{"formula": "YPdAs", "sg": "Pnma, No. 62", "case": "(100) face, 6.9 Å film", "xc": "DFT (PBEsol)", "surface formation energy [J/m²]": 1.52}
{"formula": "AgAs2", "sg": "P2_1/c, No. 14", "case": "(001) face, 7.7 Å film", "xc": "r2SCAN+D3(BJ)", "surface formation energy [J/m²]": 1.02}
{"formula": "YGa3Al2", "sg": "P-3m1, No. 164", "case": "(10-10) face, 3.9 Å film", "xc": "DFT-LDA", "remark": "doubtful: it includes the strain energy of another functional's geometry", "surface formation energy [J/m²]": 1.26}
{"formula": "CaNiIn2", "sg": "Cmcm", "case": "(001) surface, 7.5 Å film", "xc": "AM05", "remark": "doubtful: it includes the strain energy of another functional's geometry", "surface formation energy [J/m²]": 1.21}
{"formula": "TaW6", "sg": "R-3", "case": "(10-10) surface, 3.4 Å film", "xc": "r2SCAN+D3(BJ)", "remark": "doubtful: it includes the strain energy of another functional's geometry", "surface formation energy [J/m²]": 3.99}
{"formula": "Ti2MoAl", "sg": "P4/mmm, No. 123", "case": "(110) face, 9.1 Å film", "xc": "HSEsol+SOC", "remark": "doubtful: it includes the strain energy of another functional's geometry", "surface formation energy [J/m²]": 2.51}
{"formula": "BaAgAsTe3", "sg": "P2_1/m, No. 11", "case": "(110) face, 11.6 Å film", "xc": "hybrid DFT (HSE06)", "surface formation energy [J/m²]": 0.24}
{"formula": "ScPtNiSn", "sg": "F-43m, No. 216", "case": "(110) face, 6.8 Å film", "xc": "PET-OMat-S (machine-learned potential)", "surface formation energy [J/m²]": 1.02}
{"formula": "Ru3RhPt2", "sg": "P3m1, No. 156", "case": "(11-20) face, 6.8 Å film", "xc": "PET-MAD-S 1.6 (machine-learned potential)", "surface formation energy [J/m²]": 2.79}
{"formula": "La2Pd6In", "sg": "P-3m1, No. 164", "case": "(10-11) face, 15.5 Å film", "xc": "hybrid DFT (HSE06)", "remark": "doubtful: it includes the strain energy of another functional's geometry", "surface formation energy [J/m²]": 1.06}
{"formula": "Ni2Si", "sg": "P4/nmm, No. 129", "case": "(100) face, 11.9 Å film", "xc": "hybrid DFT (HSE06)", "remark": "doubtful: it includes the strain energy of another functional's geometry", "surface formation energy [J/m²]": 1.99}
{"formula": "Ta4WRu", "sg": "P4/mmm, No. 123", "case": "(110) face, 4.5 Å film", "xc": "DFT (r2SCAN)", "surface formation energy [J/m²]": 2.92}
{"formula": "Co2Pd2Ni5", "sg": "C2/m", "case": "(100) surface, 5.1 Å film", "xc": "PBEsol+SOC", "surface formation energy [J/m²]": 2.85}
{"formula": "PuRh3", "sg": "Pm-3m", "case": "(111) surface, 11.4 Å film", "xc": "LDA (VWN)", "remark": "doubtful: it includes the strain energy of another functional's geometry", "surface formation energy [J/m²]": 2.32}
{"formula": "Rb2HgGeSe4", "sg": "I-42m", "case": "(001) surface, 10.4 Å film", "xc": "DFT (PBEsol)", "surface formation energy [J/m²]": 0.61}
{"formula": "CdAlSbS", "sg": "R3m, No. 160", "case": "(11-20) face, 8.5 Å film", "xc": "PET-OMat-S (machine-learned potential)", "surface formation energy [J/m²]": 0.35}
{"formula": "AgCu4Al3", "sg": "P3m1, No. 156", "case": "(11-20) face, 4.1 Å film", "xc": "vdW-DF2", "remark": "doubtful: it includes the strain energy of another functional's geometry", "surface formation energy [J/m²]": 0.86}
{"formula": "SrRuZnP", "sg": "P4/nmm, No. 129", "case": "(100) face, 11.8 Å film", "xc": "hybrid DFT (HSE06)", "remark": "doubtful: it includes the strain energy of another functional's geometry", "surface formation energy [J/m²]": 0.90}
{"formula": "TbB12", "sg": "Fm-3m", "case": "(001) surface, 7.4 Å film", "xc": "hybrid DFT (HSE06)", "remark": "doubtful: it includes the strain energy of another functional's geometry", "surface formation energy [J/m²]": 3.52}
{"formula": "OsGa2", "sg": "Fddd, No. 70", "case": "(001) face, 4.3 Å film", "xc": "DFT (r2SCAN)", "surface formation energy [J/m²]": 1.88}
{"formula": "Pd5Au2Sb", "sg": "I4/mmm", "case": "(100) surface, 4.1 Å film", "xc": "DFT (PBEsol)", "surface formation energy [J/m²]": 1.50}
{"formula": "ordered Mg0.5Cd0.5S", "sg": "P-4m2, No. 115", "case": "(100) face, 10.2 Å film", "xc": "DFT (r2SCAN)", "surface formation energy [J/m²]": 0.57}
{"formula": "TaMoN", "sg": "Cm, No. 8", "case": "(010) face, 7.3 Å film", "xc": "DFT (r2SCAN)", "surface formation energy [J/m²]": 2.85}
{"formula": "CaAgCuSi2", "sg": "I-4m2", "case": "(100) surface, 6.2 Å film", "xc": "DFT (r2SCAN)", "surface formation energy [J/m²]": 1.21}